Calculated properties

Task: estimate the r²SCAN+rVV10 shifted to the HSE06 gap result for orthorhombic CdHF in Fmmm.
Answer: refractive index na at 589 nm 2.30, b-axis refractive index at 589 nm 1.98 and refractive index nc at 589 nm 1.94

Task: estimate the r²SCAN shifted to the HSE06 gap result for monoclinic Sr3MoN4 in C2/c.
Answer: n (λ = 589 nm, E nearly ⊥ bc) 2.37, principal index of refraction at λ = 589 nm with vibration direction 4° from c 2.38 and b-axis refractive index at 589 nm 2.42

Task: estimate the r²SCAN shifted to the HSE06 gap result for hexagonal K3SmGa3B12S12I in P6_322.
Answer: ordinary index no at 589 nm (E ⊥ c) 2.13 and refractive index nc at 589 nm 2.17

Task: estimate the r²SCAN shifted to the HSE06 gap result for tetragonal BeZnSn2As4 in I-4.
Answer: ordinary index no at 589 nm (E ⊥ c) 4.19 and refractive index nc at 589 nm 4.10

Q: What does r²SCAN shifted to the HSE06 gap give for orthorhombic LiCoN in Pnma?
A: The refractive index na at 589 nm is 2.72, the b-axis refractive index at 589 nm is 3.92 and the refractive index nc at 589 nm is 4.23.

Q: What does r²SCAN+rVV10 shifted to the HSE06 gap give for trigonal InNpSnCl6 in P-31c?
A: The ordinary index no at 589 nm (E ⊥ c) is 1.95 and the refractive index nc at 589 nm is 1.89.

Task: estimate the r²SCAN+rVV10 shifted to the HSE06 gap result for Na(NH3)2Br in C2/c.
Answer: index of refraction at 589 nm almost perpendicular to the ab-plane 1.56, n (λ = 589 nm, E at 6° to a) 1.59 and b-axis refractive index at 589 nm 1.59

Q: What does r²SCAN shifted to the HSE06 gap give for orthorhombic RbNbWO6 in Imma?
A: The refractive index na at 589 nm is 2.22, the b-axis refractive index at 589 nm is 2.28 and the refractive index nc at 589 nm is 2.25.

Task: estimate the r²SCAN+U shifted to the HSE06 gap result for tetragonal CdCr2PaO8 in I-4m2.
Answer: ordinary index no at 589 nm (E ⊥ c) 2.31 and refractive index nc at 589 nm 2.63

Q: What does r²SCAN shifted to the HSE06 gap give for orthorhombic NdYS3 in Pnma?
A: The refractive index na at 589 nm is 2.82, the b-axis refractive index at 589 nm is 2.84 and the refractive index nc at 589 nm is 2.85.

Task: estimate the r²SCAN shifted to the HSE06 gap result for orthorhombic FrLiNd2O4 in Cmcm.
Answer: refractive index na at 589 nm 2.01, b-axis refractive index at 589 nm 1.97 and refractive index nc at 589 nm 2.00

Q: What does r²SCAN shifted to the HSE06 gap give for Ba2HfTiO6 in P4mm?
A: The ordinary index no at 589 nm (E ⊥ c) is 2.16 and the refractive index nc at 589 nm is 2.13.

Q: What does r²SCAN+U shifted to the HSE06 gap give for tetragonal MnFeSbO6 in P4_2nm?
A: The ordinary index no at 589 nm (E ⊥ c) is 2.43 and the refractive index nc at 589 nm is 2.59.

Q: What does r²SCAN+U shifted to the HSE06 gap give for FeInTeO6 in P42nm?
A: The ordinary index no at 589 nm (E ⊥ c) is 2.08 and the refractive index nc at 589 nm is 2.17.

Task: estimate the r²SCAN+U shifted to the HSE06 gap result for rhombohedral Sr2MnPdO6 in R-3.
Answer: ordinary index no at 589 nm (E ⊥ c) 3.10 and refractive index nc at 589 nm 3.20

Q: What does r²SCAN+rVV10 shifted to the HSE06 gap give for orthorhombic CsCuSe4 in P2_12_12_1?
A: The refractive index na at 589 nm is 4.26, the b-axis refractive index at 589 nm is 3.29 and the refractive index nc at 589 nm is 2.60.